Calculated properties

According to PBEsol, Cu3Si2 (R-3m, rhombohedral) (remark: without LO-TO splitting) has a top optical phonon of 340 cm⁻¹.

According to MACE-MPA-0 (machine-learned potential), TaIr3Si2 (P4/mmm, tetragonal) has a shear modulus (Hill average) of 87.68 GPa, a Young's modulus (Hill average) of 240.8 GPa, an elastic constant C11 of 453.1 GPa, an elastic constant C12 of 239.5 GPa, an elastic constant C13 of 245.7 GPa and an elastic constant C33 of 477.9 GPa.

According to LDA, RbK2P(110) surface (Fm-3m, cubic) (thickness t = 16.8 Å) has an electron affinity of 2.5 eV.

At the r2SCAN level, ordered PbSe0.5Te0.5 (Pmmn, orthorhombic) shows a lattice constant a of 4.419 Å, a lattice constant b of 7.714 Å and a lattice constant c of 7.651 Å.

According to r2SCAN+rVV10, the (100) surface of WCo2Pt (I-4m2) (7.3 Å film) has a work function of 5.0 eV.

According to PBEsol, In3PAs2 (I-4m2, tetragonal) has a shear modulus (Hill average) of 28.34 GPa, a Young's modulus (Hill average) of 73.47 GPa, an elastic constant C11 of 104.0 GPa, an elastic constant C12 of 28.74 GPa, an elastic constant C13 of 47.66 GPa and an elastic constant C33 of 84.27 GPa.

At the r2SCAN level, the neutral B_i defect in Mg2PtPd3 (Cmmm, orthorhombic) (simulation box of 36 atoms) shows a largest shift of a host atom of 0.338 Å.

According to r2SCAN, the (110) surface of Fe3RhCo2 (P4/mmm) (4.0 Å film) (remark: doubtful: it includes the strain energy of another functional's geometry) has a surface energy of 2.4 J/m².

At the PBEsol level, the neutral Mn_P defect in MnMoP2 (P6_3/mmc, hexagonal) (simulation box of 32 atoms) shows a density of states within about 0.4 eV of the Fermi level of 0.603 states/eV per atom, a spin polarisation near the Fermi level of 5.08 %, a net spin moment of the cell of 9.243 μB and a largest spin moment on one atom of 2.123 μB.

At the PBEsol level, the Co_Ag defect in AgCu2PS4 (Pmn2_1, orthorhombic) (sublattice concentration 1/4) shows a net spin moment of the cell of 2 μB and a largest spin moment on one atom of 1.518 μB.

According to PBEsol, a (110) slab of TiTaMn (roughly 11 angstroms thick) has a work function of 4.5 eV.

According to PBEsol, CaMg5As4(11-20) surface (P-3m1, trigonal) (thickness t = 4.3 Å) has an ionization potential of 4.5 eV.

According to r2SCAN, Y5MoWS12 (C2) (remark: doubtful: a missing or small moment may come from starting with too little spin, or none) has a density of states within about 0.4 eV of the Fermi level of 0.149 states/eV per atom and an energy of mixing from Y5Mo2S12 and Y5W2S12 in the C2/m structure of -9.275 meV/atom.

According to PBEsol+DMFT, RuAsSe (P2_1/c, monoclinic) has a largest lasting moment of a d shell in the paramagnet of 0.043 μB and a largest instantaneous moment of a d shell of 1.416 μB.

According to r2SCAN, Pb6Se5Te (Pmmm, orthorhombic) has a lattice constant a of 4.404 Å, a lattice constant b of 6.262 Å and a lattice constant c of 13.23 Å.

According to HSE06, the As_Si defect (site 1 of 2) in CaLaAgSi3 (Fmmm, orthorhombic) (sublattice concentration 1/12) has a substitution energy of -0.2 eV.

At the PET-OMat-S (machine-learned potential) level, Ti4MnBi2 (I4/mcm, tetragonal) shows a volume of 20 Å³ per atom.

According to r2SCAN, the Y_Hf defect (12-fold site) in Hf4ZrRh (P4/mmm, tetragonal) (6.25% Y doping) has a lattice constant a of 3.236 Å, a lattice constant c of 11.98 Å, a mean distance from the doped site to its 12 nearest neighbours of 3.233 Å and a change in volume per atom of 1.501 %.

According to r2SCAN+D3(BJ)-ATM, a freestanding sheet of TaTe5 (Cmcm, orthorhombic) (1L) (remark: doubtful: it includes the strain energy of another functional's geometry) has an energy of formation of -0.1 eV per atom.

According to LDA, Cs2PtH4(100) surface (P4_2/mnm, tetragonal) (thickness t = 15.2 Å) has an electron affinity of 1.6 eV.

According to LDA, Zr3In2Al(110) surface (P4/mmm, tetragonal) (thickness t = 8.7 Å) has a work function of 4.0 eV.

At the PBEsol level, Ta3TiC3Si(010) surface (Cm, monoclinic) (thickness t = 6.1 Å) shows a mean distance to the nearest neighbour of 2.105 Å, a distance between the film's outermost nuclei of 5.924 Å and a shortest distance between two atoms of 1.996 Å.

At the HSE06 level, Sr4Pd8Bi3Sb (Fmm2, orthorhombic) shows a density of states within about 0.4 eV of the Fermi level of 0.359 states/eV per atom.

According to BLYP, the Nb_Ti defect in TiRuSi (Pnma, orthorhombic) (sublattice concentration 1/8) has a density of states within about 0.4 eV of the Fermi level of 0.620 states/eV per atom.

At the TM level, marcasite-type RuN2(100) surface (thickness t = 6.1 Å) shows a density of states within about 0.2 eV of the Fermi level of 0.832 states/eV per atom.

At the PBEsol level, Au2Ag3Cu2 (Cmmm, orthorhombic) shows a bulk modulus of 142 GPa.

According to PBEsol+U, a (100) film of La2Rh2Pd (about 9 Å thick (on the ordered crystal's own axes)) has a work function of 3.2 eV.

At the vdW-DF-cx level, Bi substituting for Sb in Zn3SbI3 (Pm) (1 in 4) (remark: doubtful: it includes the strain energy of another functional's geometry) shows a substitution energy of 0.5 eV.

According to MACE-MPA-0 (machine-learned potential), the neutral Pt_Pd defect in ScPt5Pd2 (I4/mmm, tetragonal) (32-atom cell, chemical potentials of the pure elements) has a defect formation energy of 0.0 eV.

At the HISS level, Ba3Hf3As5P (Cm) shows a volume of 26 Å³ per atom.

At the vdW-DF3-opt1 level, the Se_Ta defect in 1T-TaS2 (P-3m1, trigonal) (sublattice concentration 1/9) shows a substitution energy of 4.1 eV.

According to SevenNet-l3i5 (machine-learned potential), Ni5Pt3Pd6Al2 (C2) has a volume of 14 Å³ per atom.